Computed values

Compound  System  Theory  Remark  Result
defect complex of an oxygen vacancy and an added nitrogen atom near the a-SiO2/a-InGaZnO4 heterointerface  0.7 Å into the amorphous InGaZnO4 from interface 2  hybrid DFT (HSE06)  one site in one model; a lower structure may be missing; not checked against measurements  detachment energy of nitrogen as a free atom, with the charge state staying at +2 1.96 eV; N binding energy with E_F at midgap of a-InGaZnO4 (free-atom reference, positive = bound) 1.96 eV; dissociation energy for release of a free N atom, E_F = E_CBM of a-InGaZnO4 4.54 eV
an O vacancy with added N near the interface of amorphous Al2O3 on amorphous InGaZnO4  5.1 Å into the amorphous Al2O3 from interface 1  HISS  one site in one model; a nearby site is lower; a lower state of another sort isn't counted; a lower structure may be missing; not checked against measurements  detachment energy of nitrogen as a free atom when the Fermi level lies at the valence band edge of amorphous InGaZnO4 0.08 eV; N binding energy with E_F at midgap of a-InGaZnO4 (free-atom reference, positive = bound) 1.86 eV; dissociation energy for release of a free N atom, E_F = E_CBM of a-InGaZnO4 5.82 eV